Simulation summary

According to r2SCAN+D3(BJ), Zn incorporated on the In sublattice (Zn_{In}) (next to 1 In and 3 S) in In2Ga2SSe3 (space group P3m1, trigonal) (substituted fraction x = 1/8) (remark: doubtful: the moment doesn't fit the electron count, so bands are partly filled on this k-mesh) has a theoretical largest gap near E_F of 0.880 eV and a theoretical gap between the highest occupied and lowest unoccupied levels of 0.000 eV.
At the r2SCAN level, a neutral F self-interstitial (F_{i}) in CuSiF6 (space group P-1, triclinic) (simulation box of 32 atoms) shows a theoretical largest gap near E_F of 4.642 eV and a theoretical gap between the highest occupied and lowest unoccupied levels of 0.034 eV.
At the HISS level, Ga incorporated on the Si sublattice (Ga_{Si}) (site 2 of 2) in SiO2 (space group Cc, monoclinic) (substituted fraction x = 1/16) shows a theoretical largest gap near E_F of 7.202 eV, a theoretical gap between the highest occupied and lowest unoccupied levels of 0.628 eV, a net magnetic moment of the simulation cell (spin only) of 1 Bohr magnetons and a largest atomic spin magnetic moment of 0.432 Bohr magnetons. Experiment gives undoped SiO2 (phase not stated) a band gap of 9.0 eV (indirect).
At the r2SCAN level, a neutral P-on-Ga antisite (P_{Ga}) (site 3 of 8) in ordered GaP0.625As0.375 (space group P3m1, trigonal) (simulation box of 48 atoms) shows a theoretical largest gap near E_F of 0.291 eV and a theoretical gap between the highest occupied and lowest unoccupied levels of 0.256 eV.
According to HSE06, lutetium indium arsenide (LuIn8As9) (space group Cm, monoclinic) (pair in the close arrangement) has a theoretical largest gap near E_F of 0.742 eV, a theoretical gap between the highest occupied and lowest unoccupied levels of 0.742 eV and an E_int of the pair (< 0 for attraction) of -0.022 eV.
At the DD-r2SCANH level, scandium gallium aluminum nitride (Sc3GaAl4N8) (space group Cm, monoclinic) shows a theoretical largest gap near E_F of 4.988 eV and a theoretical gap between the highest occupied and lowest unoccupied levels of 4.988 eV.
According to PBEsol, Hg incorporated on the Cd sublattice (Hg_{Cd}) in Na2CdSTe (space group P3m1, trigonal) (substituted fraction x = 1/9) has a theoretical largest gap near E_F of 1.195 eV and a theoretical gap between the highest occupied and lowest unoccupied levels of 1.195 eV.
According to r2SCAN, Sr incorporated on the In sublattice (Sr_{In}) in thortveitite-type In2Ge2O7 (space group C2/m, monoclinic) (substituted fraction x = 1/6) has a theoretical largest gap near E_F of 2.657 eV and a theoretical gap between the highest occupied and lowest unoccupied levels of 0.000 eV. As measured, undoped In2Ge2O7 (C2/m) has a band gap of 4.43 eV.